Simulation summary

hexagonal gallium mononitride, V_{N}-H_{i} complex, charge +2 by DFT (r2SCAN) (remark: such values missed their lab check, which had only other elements; the H fills the vacancy) => average change in gallium 2p binding energy from its perfect-crystal value for 3 atoms 2.1 Å from the defect center (initial-state approximation) 1.54 eV, Ga 2p initial-state CLS (binding-energy scale, perfect-crystal reference) of one atom at a distance of 2.4 Å from the defect centre 1.62 eV, Ga 2p initial-state CLS (binding-energy scale, perfect-crystal reference) of one atom at a distance of 3.2 Å from the defect centre 0.76 eV